Calculations on H transfer from H₂O* to iPr-amd* to form HiPr-amd* and OH* on Co(0001) (HiPr-amd: N,N'-diisopropylacetamidine, iPr-amd: N,N'-diisopropylacetamidinate) with rev-vdW-DF2 (remark: this method missed its lab check) yield an activation energy relative to the separately adsorbed reactants of 0.35 eV.
With r2SCAN+rVV10//rev-vdW-DF2, we obtain for the reaction H2O* + O* → 2 OH* on Ru/Si-terminated CsCl-type RuSi(110) (remark: the same calculation in rev-vdW-DF2 missed its lab check) an activation energy relative to the separately adsorbed reactants of 0.40 eV.
With rev-vdW-DF2, we obtain for the elementary step CCHCCHCH(C)O* + O* → CCHCCCH(C)O* + OH* on Ru(101̄5) (remark: this method missed its lab check) an activation energy relative to the separately adsorbed reactants of 1.83 eV.
With rev-vdW-DF2, we obtain for RuCl₄* + AlCl₂* → AlCl₃* + RuCl₃* on RuAl(100) (Al termination) (remark: this method missed its lab check; the saddle is only one stage's, and another may be higher; DFT didn't follow the whole path) an activation energy relative to the separately adsorbed reactants of 0.28 eV.
Calculations on the elementary step Si₂H₆(ads) + F(ads) → SiH₃SiH₂(ads) + HF(ads) on the Si-terminated (101̄2) surface of TaSi₂ with optB88-vdW//rev-vdW-DF2 (remark: the same calculation in rev-vdW-DF2 missed its lab check; an adsorbate has partly split; a lower path, on which other bonds change too, may exist; a much lower path may exist) yield an activation energy relative to the separately adsorbed reactants of 2.09 eV.
With optB88-vdW//rev-vdW-DF2, we obtain for NbBr₅* + Si* → NbBr₄* + SiBr* on Si-terminated NbSi₂(101̄2) (remark: the same calculation in rev-vdW-DF2 missed its lab check; further bonds break past the saddle) an activation energy relative to the separately adsorbed reactants of 0.51 eV.
With r2SCAN+rVV10//rev-vdW-DF2, we obtain for the reaction MoBr4* + Al* → MoBr3* + AlBr* on Mo(110) (remark: the same calculation in rev-vdW-DF2 missed its lab check; close to its periodic image, so may depend on the cell's size; a reactant or product has no intact minimum; further bonds break past the saddle) an activation energy relative to the separately adsorbed reactants of 0.52 eV.
With rev-vdW-DF2, we obtain for the elementary step NH₃(ads) + O(ads) → NH₂(ads) + OH(ads) on the Si-terminated (111) surface of CoSi₂ (remark: this method missed its lab check; a lower minimum lies just before the saddle; the top lies below the separated reactants or products) an activation energy relative to the separately adsorbed reactants of -0.33 eV.
Calculations on the reaction Rh(Cp)* + H* → Rh* + CpH* on Rh(111) with r2SCAN+rVV10//rev-vdW-DF2 (remark: the same calculation in rev-vdW-DF2 missed its lab check; the path may rise further; a lower path, on which other bonds change too, may exist; only an estimate, as no saddle converged; the slab's lower magnetic state isn't used) yield an activation energy relative to the separately adsorbed reactants of 1.81 eV.
Calculations on the elementary step CH₃C(CH₃)NC(CH₃)NC(CH₂)CH₂* + O* → CH₃C(CH₂)NC(CH₃)NC(CH₂)CH₂* + OH* on Cu(111) with RPBE//rev-vdW-DF2 yield an activation energy relative to the separately adsorbed reactants of 0.55 eV.
Calculations on the reaction Al(C2H5)3* + TiCpCl3* → Al(C2H5)3Cl* + TiCpCl2* on Al-terminated γ-TiAl(110) with rev-vdW-DF2 (remark: this method missed its lab check; only an estimate, as no saddle converged) yield an activation energy relative to the separately adsorbed reactants of 0.29 eV.
Calculations on the surface reaction Al(C₂H₅)₃I_ads + Cu_ads → Al(C₂H₅)₂I_ads + Cu(C₂H₅)_ads on Al-terminated θ-CuAl₂(001) with RPBE//rev-vdW-DF2 (remark: the surface itself rearranges; the saddle is only one stage's, and another may be higher; DFT didn't follow the whole path; further bonds break past the saddle) yield an activation energy relative to the separately adsorbed reactants of 0.63 eV.
Calculations on the elementary step CH₂CN* + O* → CHCN* + OH* on W(110) with r2SCAN+rVV10//rev-vdW-DF2 (remark: the same calculation in rev-vdW-DF2 missed its lab check) yield an activation energy relative to the separately adsorbed reactants of 1.82 eV.
Calculations on the H₂* + I* → HI* + H* step on the Al/Sc-terminated (111) facet of Al₃Sc with optB88-vdW//rev-vdW-DF2 (remark: the same calculation in rev-vdW-DF2 missed its lab check; a lower path, on which other bonds change too, may exist) yield an activation energy relative to the separately adsorbed reactants of 1.60 eV.
Calculations on the reaction TiI4* + Si* → TiI3* + SiI* on Si-terminated C54-TiSi2(111) with rev-vdW-DF2 (remark: this method missed its lab check; the surface itself rearranges) yield an activation energy relative to the separately adsorbed reactants of 0.11 eV.
Calculations on the reaction Ni(CH2CHCH2)(Cp)* + H* → Ni(CH2CHCH2)* + CpH* on Si-terminated NiSi2(111) with optB88-vdW//rev-vdW-DF2 (remark: the same calculation in rev-vdW-DF2 missed its lab check; the path may rise further; only an estimate, as no saddle converged) yield an activation energy relative to the separately adsorbed reactants of 0.95 eV.
With RPBE//rev-vdW-DF2, we obtain for H₂O_ads + Cl_ads → HCl_ads + OH_ads over PtSi(011) with Si termination (cell axes b < a < c) (remark: a lower minimum lies just before the saddle) an activation energy relative to the separately adsorbed reactants of 0.29 eV.
Calculations on the Ti(NH)Cl₃ + H → Ti(NH)Cl₂ + HCl reaction with all species adsorbed on N/Ti-terminated TiN(100) with RPBE//rev-vdW-DF2 (remark: only an estimate, as no saddle converged; a reactant or product has no intact minimum) yield an activation energy relative to the separately adsorbed reactants of 2.56 eV.
Calculations on the reaction Ni(Cp)* + H* → Ni* + CpH* on Ni(111) with optB88-vdW//rev-vdW-DF2 (remark: the same calculation in rev-vdW-DF2 missed its lab check; a lower path, on which other bonds change too, may exist; only an estimate, as no saddle converged) yield an activation energy relative to the separately adsorbed reactants of 1.42 eV.
With RPBE//rev-vdW-DF2, we obtain for the reaction Mo(OH)* + H* → Mo* + H2O* on Mo/N-terminated β-Mo2N(001) (remark: the saddle is only one stage's, and another may be higher; a much lower path may exist; DFT didn't follow the whole path) an activation energy relative to the separately adsorbed reactants of 2.21 eV.
With optB88-vdW//rev-vdW-DF2, we obtain for the reaction CH3C(O)CC(CH3)O* + O* → CH3C(O)CC(CH2)O* + OH* on Ir(211) (remark: the same calculation in rev-vdW-DF2 missed its lab check) an activation energy relative to the separately adsorbed reactants of 1.53 eV.
With RPBE//rev-vdW-DF2, we obtain for the elementary step MoH* + H* → Mo* + H₂* on Mo₅Si₃(110) with Si termination (remark: only an estimate, as no saddle converged) an activation energy relative to the separately adsorbed reactants of 0.97 eV.
Calculations on Ti(C5H5)Cl3(ad) + AlCl₃(ad) → Ti(C5H5)Cl2(ad) + AlCl₄(ad) on Al₃Ti(110) (Al-terminated) with r2SCAN+rVV10//rev-vdW-DF2 (remark: the same calculation in rev-vdW-DF2 missed its lab check; may include the slab's own magnetism; a lower path, on which other bonds change too, may exist) yield an activation energy relative to the separately adsorbed reactants of 0.64 eV.
With r2SCAN+rVV10//rev-vdW-DF2, we obtain for the reaction Ni(Cp)* + H* → Ni* + CpH* on Ni/Si-terminated NiSi(111) (remark: the same calculation in rev-vdW-DF2 missed its lab check; the saddle is only one stage's, and another may be higher; DFT didn't follow the whole path) an activation energy relative to the separately adsorbed reactants of 1.72 eV.